Computed values

[DD-RSH-CAM] ScAl7N8 [Cm], Na-for-Sc substitution, alloy with ordered site occupancies: ZPL (e⁻ capture at q = -1) = 3.27 eV, structural relaxation energy after a defect of charge -1 captures an electron = 0.80 eV, mean phonon energy ħω for electron capture at q = -1 = 77 meV, lower limit of the Huang-Rhys parameter for electron capture at q = -1 = 10.3, classical energy barrier to non-radiative electron capture by the defect in charge state -1 = 1.92 eV, emission peak energy for radiative electron capture in charge state -1 = 2.47 eV
[PBE0-D3(BJ)] gas-phase reaction GaH2(OSiMe3) → GaH + SiMe3(OH) (remark: not checked against measurements): enthalpy change of the reaction at 298 K = 139.5 kJ mol⁻¹, entropy of reaction, ΔS_rxn (T = 298 K, P = 1 bar) = 139 J/(mol K)
[transition-state theory on optB88-vdW//r²SCAN+rVV10] a-Si3N4 with 4.3 NH2/nm² and 4.3 NH/nm², reaction RuO4 → RuO4* (in which the surface's Si-N bond parts) at a full inhibitor layer of acetic acid (bound by AcOH + NH2* → C2H3O2* + NH3; 4.3 per nm²), less one molecule per cell,, in-plane cell area 1.16 nm², pressure of the gas 10 Pa (remark: not checked against measurements; an upper limit; from a constrained structure, not a true saddle; its edge-sharing tetrahedra may be unusually reactive; one patch of a glass that a learned potential made; other bonds change too; the slab has a lower form; the true top may be higher; with estimated vibrations): log10 of the forward rate constant from the adsorbed state (s⁻¹) at 250 °C = -5.8
[HSE06 hybrid DFT] SiO2 on Si0.75Ge0.25(001) pseudomorphic to Si, Si atom (bonded to 1 O at 1.64 Å and 3 Si at 2.31 to 2.34 Å; 2.4 Å into the Si0.75Ge0.25 from the interface) in a stack (remark: one small model of the interface; the alloy is an ordered stand-in): IAO partial charge on Si in the ground state = 0.47 e
[r²SCAN-D4//PBE0-D3(BJ)] the gas-phase reaction SiBr4 + H2O → SiBr3(OH) + HBr: enthalpy change of the reaction at 298 K = -24.2 kJ mol⁻¹
[RPBE//r²SCAN+rVV10] AlN(10-10), with one F on each top Al and one H on each top N, after adsorbing 1.1 HF per nm², cell area 0.93 nm²: vacuum potential energy step change from the unmodified surface, relative to the deep-slab potential = 0.03 eV
[RPBE//r²SCAN+rVV10] Al(100) surface carrying 9.4 adsorbed chlorine atoms per nm², with no termination before adsorption, reaction 1/2 Cl2(g) → Cl(surface), cell area 1.27 nm² (remark: r2SCAN+rVV10 missed its lab check; a rebuilt layer, which a real surface needn't reach): integral reaction energy at this coverage, averaged from zero coverage = -1.94 eV, coverage-averaged reaction energy, 6.3 nm⁻² → this coverage = -1.88 eV
[r²SCAN-D4//ωB97X-D3(BJ)] gas-phase silylation Ni(acac)2 + Si2H6 → Ni(SiH3)(acac) + SiH3OC(CH3)(CHC(CH3)(O)), acac: acetylacetonate (remark: not checked against measurements; the saddle lies below the separated products; a ground state's spin is unsure): H(TS) − H(separated reactants) at 298 K on the triplet (S = 1) surface = 73.4 kJ mol⁻¹
[HSE06 on r²SCAN geometries] amorphous indium gallium oxide with an atomic In:Ga ratio of 3:1, H atom (neighbours In at 1.73 Å (which has 5 O), In at 2.09 Å (5 O); nearest O at 2.39 and 2.69 Å) at an O vacancy holding one H (charge +1; as H on metal; the missing O was bonded to 4 In; nearest metals In at 2.1 Å, In at 2.2 Å, In at 2.3 Å, In at 3.0 Å and Ga at 3.3 Å) (remark: such values missed their lab check, which had only other elements; a learned potential made the glass): ²H quadrupole coupling C_Q (eQV_zz/h) = 0.059 MHz, asymmetry ηQ of the quadrupole coupling tensor = 0.50
[rev-vdW-DF2] CH3C(C)CH* dissociation into CH3CCH* and C* on the Al/Ni-terminated NiAl(110) surface (remark: this method missed its lab check): activation barrier relative to the adsorbed reactant = 1.00 eV
[RPBE on rescaled rev-vdW-DF2 geometries] substitutional Ti at a site 4.4 Å below the Mo(110) surface (remark: the same calculation in rev-vdW-DF2 missed its lab check on pure metals): E_sub (Ti replacing Mo, solid Ti and Mo as references) = -0.85 eV
[transition-state theory on HSE06-D3(BJ)//r²SCAN+rVV10] methylated amorphous SiO2 (a model of SiOCH), with 2.8 Si-CH3 and 1.4 OH per nm², reaction O-H* + Ru(EtCp)(dmpd) → O-Ru(EtCp)* + Hdmpd (Ru(EtCp)(dmpd) = (2,4-dimethylpentadienyl)(ethylcyclopentadienyl)ruthenium) at a full inhibitor layer of acetic acid (bound by AcOH + OH* → C2H3O2* + H2O; 0.7 per nm²), 1.45 nm² cell, gas at 10 Pa (remark: not checked against measurements; one patch of a glass that a learned potential made; the slab may have a lower form; the top may be a constrained point on the way into the layer; with estimated vibrations): Arrhenius activation energy of the surface reaction starting from the adsorbed state at 250 °C = 1.62 eV, log10 of the forward rate constant from the adsorbed state (s⁻¹) at 250 °C = -2.5, log10 kr (reverse reaction, kr in s⁻¹) at 250 °C = 8.4, lg of the reactive collision probability at the surface at 250 °C = -15.2
[PBE0-D3(BJ)] gaseous [TiMe4]2: shortest center-to-ligand Ti-C distance = 2.071 Å, maximum Ti-C distance between the central atom and its ligands = 2.297 Å, IAO partial charge of the central Ti atom = 1.36 e, Bader charge of the central Ti atom = 1.95 e, spacing between the two central atoms = 2.934 Å
[r²SCAN-D4//ωB97X-D3(BJ)] gaseous OsMe3⁺, triplet, cation of: trimethylosmium (remark: the singlet is spin-contaminated, so the true gap is probably about twice this): ΔE(triplet → singlet) excluding zero-point energy = 0.31 eV
[ωB97M-V/SMD//B3LYP-D4] the aqueous cleavage of the Si-N bond of SiH3-NHSiH3 (a cluster model of hydrogen-rich nitride or polysilazane) by acid hydrolysis with H3O⁺, 3 further explicit waters, etchant at 1 mol/L, associative path (remark: this method missed its lab check; no saddle was found, so a constrained structure stands in for it): electronic energy of TS1 (Si–O bond formation) relative to the isolated reactants = -13.9 kJ mol⁻¹, ΔE(TS2, Si–N cleavage + H transfer) vs. separated reactants = -23.3 kJ mol⁻¹
[HSE06 on r²SCAN+rVV10 geometries] polar orthorhombic (Pca21) Hf0.5Zr0.5O2 with Si on 6.25% of the cation sites, (111) film at -1% biaxial strain, one quasi-random Hf15Zr15Si2O64 cell (remark: not checked against measurements): calculated bandgap energy (counting any defect levels) = 5.73 eV
[PBE0-D3(BJ)//ωB97X-D3(BJ)] the gas-phase dissociative ionization e⁻ + TiMe → Ti + CH3⁺ + 2 e⁻ (remark: not checked against measurements; a ground state's spin is unsure): thermodynamic threshold energy at 0 K = 12.48 eV
[r2SCAN meta-GGA] amorphous indium zinc oxide with an atomic In:Zn ratio of 1:5, Zn atom (bonded to 4 O; 3.12 Å from the defect) at an O vacancy holding one H (charge -1; as H on metal; the missing O was bonded to 4 Zn; nearest metals Zn at 1.8 Å, Zn at 1.9 Å, Zn at 2.1 Å, Zn at 2.7 Å and Zn at 3.1 Å) (remark: such values missed their lab check; a learned potential made the glass; it may ionize in a larger cell; metals trap two of the electrons, and in HSE06 such forms are almost never as stable as charge +1): ⁶⁷Zn quadrupole coupling C_Q (eQV_zz/h) = 14.5 MHz, asymmetry ηQ of the quadrupole coupling tensor = 0.46
[r2SCAN meta-GGA] o-ZrO2 (Pca21) with Ce on 12.5% of cation sites in a clustered arrangement, Zr28Ce4O64 cell at zero stress, coherent polarization reversal along the Pbcm pathway, O ions moving across the cation planes (remark: not checked against measurements): polarization switching barrier = 144.8 meV per formula unit, relative energy of the reversed state (initial state = 0, dopants not redistributed) = 0.0 meV per formula unit, c-axis spontaneous polarization, half the polarization change on switching = 72.5 μC/cm2
[rev-vdW-DF2//r²SCAN+rVV10] pristine Cu(111), reaction MoCl5 → MoCl4* + Cl* at a full inhibitor layer of acetylacetone (enol) (bound by Hacac → C5H7O2* + ½ H2; 2.7 per nm²), less one molecule per cell,, supercell area of 1.48 nm² (remark: not checked against measurements): ΔE_rxn (separated reactants → adsorbed products) = -3.05 eV
[DD-PBE0 on HSE06 geometries] 4H-SiC [P63mc], complex formed by a Si-site vacancy and a C-on-Si antisite, 4H polytype, charge -3, spin 1/2, on the hexagonal site of Si and the quasi-cubic site of Si, about Cs symmetry, nucleus: Si with 4 C at 1.87 to 1.89 Å, 4.64 Å from the atom with the most spin, mean of 2 alike (remark: the isotropic part lacks core polarization): ²⁹Si isotropic hyperfine coupling constant = -8.72 MHz, A_dip(²⁹Si) (A∥ = A_iso + 2A_dip) = -1.50 MHz
[r²SCAN (VASP)] GaSb [F-43m], phosphorus on an antimony site at an antiphase domain boundary lying on (110), net charge 0 e (remark: not checked against measurements): E_seg at the site nearest the fault plane, negative for binding = 0.150 eV, segregation energy at the lowest-energy site near the fault (negative = bound) = -0.008 eV
[PBEsol ΔSCF on r²SCAN geometries] InGaZnO4 [P2/m], Zn self-interstitial, Ga and Zn ordered in rows, charge +2, on the In site with 6 O at 2.17 to 2.23 Å, atom: O with 2 Zn at 1.94 to 2.13 Å and 2 In at 2.19 Å, 1.9 Å from the defect (remark: such values missed their lab check; metastable, as the same atoms form a lower defect): oxygen 1s core-electron binding energy minus its value at the same site in the defect-free lattice = 0.82 eV, O 1s BE shift referenced to the mean over O sites in the pristine host = 0.58 eV
[RPBE + transition-state theory with r²SCAN vibrations] Os2Al3 [I4/mmm], complex of one Os atom on an Al site and one Al vacancy (remark: the same calculation in r2SCAN missed its lab check on diffusion in compounds; its lowest form is Os vacancy plus 2 × Os on Al's site; uses lower magnetic states in which it wasn't relaxed): base-10 logarithm of the point-defect diffusivity (cm²/s) at 300 °C for migration within the basal plane = -15.5
[PBEsol on HSE06 geometries] SiO2 on Si0.5Ge0.5(001) strained to Si, Si dangling bond (backed by two Si and one Ge) (charge -1; 0.5 Å into the Si0.5Ge0.5 from the interface; nearest its centre are Si at 0.0 Å, Si at 2.4 Å and Si at 2.4 Å) in a stack (remark: atoms' shifts narrowly missed their lab check; one small model of the interface; the alloy is an ordered stand-in): initial-state Si 2p BE with the defect minus that without it, for one atom 0.0 Å from the defect center = -0.98 eV, initial-state Si 2p core-level shift (CLS) in binding energy due to the defect for a single atom at 2.4 Å from its centre (lower in value of 2 inequivalent sites there) = -0.53 eV, defect-induced Si 2p XPS binding energy shift in the initial-state approximation for the one atom of the higher-valued of 2 types located 2.4 Å from the center of the defect = -0.46 eV, initial-state Ge 2p BE with the defect minus that without it, for one atom 2.4 Å from the defect center = -0.47 eV, initial-state O 1s BE with the defect minus that without it, for one atom 3.1 Å from the defect center = -0.28 eV, initial-state O 1s BE with the defect minus that without it, for one atom 3.3 Å from the defect center = -0.46 eV
[HSE06 hybrid DFT] Ga vacancy with added 3 H near the interface of amorphous SiO2 on amorphous InGaZnO4 (model 2), z = 2.4 Å into amorphous InGaZnO4, with z = 0 at interface 1 (remark: one site in one model; includes a wider rearrangement of the stack; an unsure charge correction; this method missed its lab check): Et − Ev (+4/0), a-InGaZnO4 = 1.05 eV
[rev-vdW-DF2//r²SCAN+rVV10] AlMe3 adsorbed on aminated monoclinic HfO2(001), with 3.8 bridging NH2 and 3.8 bridging OH per nm², adsorbed without dissociation, 0.95/nm² (remark: not checked against measurements; the surface is metastable, as it has a lower form): adsorption energy relative to half a TMA dimer in the gas phase = -0.86 eV
[r²SCAN + T-matrix and Boltzmann transport] zinc-blende AlP [F-43m], In-for-Al substitution, defect conc. 1E20/cm³, charge 0 (remark: this method missed its lab check): κL (300 K, defect mass perturbation only) = 47.5 W/m-K, lattice thermal conductivity at 300 K with defect scattering from force-constant changes only = 90.8 W/m-K
[PBEsol on r²SCAN geometries] Ru [P63/mmc], Ni substitutional (remark: not checked against measurements): dissolution energy of Ni, referenced to bulk Ni = 0.43 eV
[transition-state theory on ωB97M-V//r²SCAN+rVV10] hydroxylated alpha-Al2O3 (0001) surface with 15.3 bridging OH groups per square nanometre, reaction O-AlMe(OiPr)* + H2O → O-Al(OH)(OiPr)* + CH4 (co-reactant's ligand exchange; following O-H* + AlMe2(OiPr) → O-AlMe(OiPr)* + CH4; the grafted Al is bonded to one O and one OH of the surface), surface supercell of 1.37 nm² (remark: r2SCAN+rVV10 missed its lab check on barriers): log10 of the number of barrier crossings per second per free site from the gas at 1 Torr, 100 °C = 1.0, log10 of the number of barrier crossings per second per free site from the gas at 1 Torr, 200 °C = 1.1, log10 of the number of barrier crossings per second per free site from the gas at 1 Torr, 300 °C = 1.2, log10 of the number of barrier crossings per second per free site from the gas at 1 Torr, 400 °C = 1.3, log10 k_ads→TS (k in s⁻¹) at 100 °C = 2.3, log10 k_ads→TS (k in s⁻¹) at 200 °C = 4.4
[ωB97M-V/SMD//B3LYP-D4] the second transition state in the aqueous cleavage of the Si-O bond of Si(NH2)(OH)2-OSiH3 (a cluster model of silicon oxynitride) by OH⁻, 3 further explicit waters, etchant at 1 mol/L, associative path; at this point: Si-O breaks: Wiberg bond order between the central Si and the leaving O = 0.23, intrinsic atomic orbital (IAO) charge on the Si center = 1.84 e, IAO charge on the leaving O = -1.04 e
[ωB97M-V//ωB97X-D3(BJ)] gaseous Zr(vinyl)Cl3, name: trichloro(vinyl)zirconium (remark: not checked against measurements): ionization energy without geometry relaxation = 10.58 eV, adiabatic IE = 9.41 eV, vertical first electron affinity = 0.71 eV, adiabatic electron affinity = 1.37 eV, vertical electron detachment energy of the anion = 1.79 eV